Calculated properties

Task: estimate the HSE06 result for an O vacancy near the interface of SiO2 on Si0.5Ge0.5(001) strained to Si (1.8 Å into the amorphous SiO2 from interface 1, at a site bonded to 2 Si) (remark: one site in one model; shallow levels aren't counted).
Answer: thermodynamically stable charge state for all Fermi levels in the Si0.5Ge0.5 gap 0.00 e